{"formula": "Y8MgNi2Al", "sg": "#44", "xc": "DFT-r2SCAN", "resistivity times mean free path along worst axis [×10⁻¹⁶ Ω m²]": 51.8}
{"formula": "Ag4InGa2", "sg": "#1", "xc": "DFT-r2SCAN", "resistivity times mean free path along worst axis [×10⁻¹⁶ Ω m²]": 21.2}
{"formula": "SrPdCu2Si", "sg": "Imm2", "xc": "DFT-r2SCAN", "resistivity times mean free path along worst axis [×10⁻¹⁶ Ω m²]": 19.4}
{"formula": "Mg4Ir2Au", "sg": "#139", "xc": "DFT-r2SCAN", "resistivity times mean free path along worst axis [×10⁻¹⁶ Ω m²]": 69.9}
{"formula": "Sr4SbP2", "sg": "#122", "xc": "r2SCAN+rVV10", "resistivity times mean free path along worst axis [×10⁻¹⁶ Ω m²]": 38.5}
{"formula": "Y3Rh9Sn3B2", "sg": "P-62m", "xc": "DFT-r2SCAN", "resistivity times mean free path along worst axis [×10⁻¹⁶ Ω m²]": 43.0}
{"formula": "Mn2Co2IrPtGa2", "sg": "#115", "xc": "DFT-r2SCAN", "resistivity times mean free path along worst axis [×10⁻¹⁶ Ω m²]": 16.6, "spin polarisation of current [%]": 68}
{"formula": "La6Sn3O2", "sg": "I4/mmm", "xc": "DFT-r2SCAN", "resistivity times mean free path along worst axis [×10⁻¹⁶ Ω m²]": 143}
{"formula": "Ca2Cu5Al12", "sg": "#166", "xc": "DFT-r2SCAN", "resistivity times mean free path along worst axis [×10⁻¹⁶ Ω m²]": 23.9}
{"formula": "Sr2Ag4AlSn3", "sg": "#115", "xc": "DFT-r2SCAN", "resistivity times mean free path along worst axis [×10⁻¹⁶ Ω m²]": 20.8}
{"formula": "RuBr3", "sg": "P63/mcm", "xc": "r2SCAN+rVV10", "resistivity times mean free path along worst axis [×10⁻¹⁶ Ω m²]": 96.6, "spin polarisation of current [%]": -16}
{"formula": "NiPtGe2", "sg": "Pmn21", "xc": "DFT-r2SCAN", "resistivity times mean free path along worst axis [×10⁻¹⁶ Ω m²]": 19.3}
{"formula": "ZrTaCo", "sg": "#70", "xc": "DFT-r2SCAN", "resistivity times mean free path along worst axis [×10⁻¹⁶ Ω m²]": 26.1}
{"formula": "FeRh4Zn2Ga", "sg": "#123", "xc": "DFT-r2SCAN", "resistivity times mean free path along worst axis [×10⁻¹⁶ Ω m²]": 14.1, "spin polarisation of current [%]": 26}
{"formula": "Pd13Sb2", "sg": "#2", "xc": "DFT-r2SCAN", "resistivity times mean free path along worst axis [×10⁻¹⁶ Ω m²]": 17.2}
{"formula": "Fe6Pd12Zn", "sg": "#148", "xc": "DFT-r2SCAN", "resistivity times mean free path along worst axis [×10⁻¹⁶ Ω m²]": 14.0, "spin polarisation of current [%]": 84}
{"formula": "Ca8Zn2In", "sg": "#44", "xc": "DFT-r2SCAN", "resistivity times mean free path along worst axis [×10⁻¹⁶ Ω m²]": 48.6, "spin polarisation of current [%]": -70}
{"formula": "BaZnGa", "sg": "P-1", "xc": "DFT-r2SCAN", "resistivity times mean free path along worst axis [×10⁻¹⁶ Ω m²]": 53.5}
{"formula": "SrCu", "sg": "#194", "xc": "r2SCAN+rVV10", "resistivity times mean free path along worst axis [×10⁻¹⁶ Ω m²]": 21.1}
{"formula": "Ti2IrCu", "sg": "#123", "xc": "DFT-r2SCAN", "resistivity times mean free path along worst axis [×10⁻¹⁶ Ω m²]": 12.3}
{"formula": "Mg16Al12Sb", "sg": "#8", "xc": "DFT-r2SCAN", "resistivity times mean free path along worst axis [×10⁻¹⁶ Ω m²]": 24.8}
{"formula": "NiSbSe4", "sg": "#10", "xc": "r2SCAN+rVV10", "resistivity times mean free path along worst axis [×10⁻¹⁶ Ω m²]": 47.1}
{"formula": "Sc6PdGa2", "sg": "#71", "xc": "DFT-r2SCAN", "resistivity times mean free path along worst axis [×10⁻¹⁶ Ω m²]": 72.5, "spin polarisation of current [%]": 0.0}
{"formula": "TbRhSi3", "sg": "#107", "xc": "DFT-r2SCAN", "resistivity times mean free path along worst axis [×10⁻¹⁶ Ω m²]": 19.4}
{"formula": "InSbTe2", "sg": "#11", "xc": "r2SCAN+rVV10", "resistivity times mean free path along worst axis [×10⁻¹⁶ Ω m²]": 362}
{"formula": "Ba2Sr3Ag2", "sg": "#12", "xc": "DFT-r2SCAN", "resistivity times mean free path along worst axis [×10⁻¹⁶ Ω m²]": 44.0, "spin polarisation of current [%]": -15}
{"formula": "Hf4GaC2P", "sg": "#187", "xc": "DFT-r2SCAN", "resistivity times mean free path along worst axis [×10⁻¹⁶ Ω m²]": 112}
{"formula": "Sr4InBi8", "sg": "#25", "xc": "r2SCAN+rVV10", "resistivity times mean free path along worst axis [×10⁻¹⁶ Ω m²]": 112}
{"formula": "La2Pt3AlSn4", "sg": "#115", "xc": "DFT-r2SCAN", "resistivity times mean free path along worst axis [×10⁻¹⁶ Ω m²]": 33.9}
{"formula": "Ba2Ni4InSn", "sg": "#164", "xc": "DFT-r2SCAN", "resistivity times mean free path along worst axis [×10⁻¹⁶ Ω m²]": 147}
{"formula": "Au4In2Si", "sg": "#11", "xc": "DFT-r2SCAN", "resistivity times mean free path along worst axis [×10⁻¹⁶ Ω m²]": 18.3}
{"formula": "Pt2Ag3Au3", "sg": "#71", "xc": "DFT-r2SCAN", "resistivity times mean free path along worst axis [×10⁻¹⁶ Ω m²]": 12.0}